According to rev-vdW-DF2//r2SCAN+rVV10, the etch step (*O)2SiF2 + ClF3(g) → (*O)SiF3 + *OClF2 (ClF3 breaking the Si-O back bond) on geminal-silanol-terminated α-quartz SiO2(0001) (9.7 OH nm⁻²) (1.44 nm² supercell) (remark: r2SCAN+rVV10 missed its lab check on barriers; a lower path may exist) has a ΔE‡ relative to the adsorbed reactants of 1.43 eV, a ΔE‡ measured from the separated reactants of 0.83 eV, a ΔE‡_rev of 0.37 eV and an overall activation energy (maximum energy increase from any state to any subsequent state) of 1.43 eV.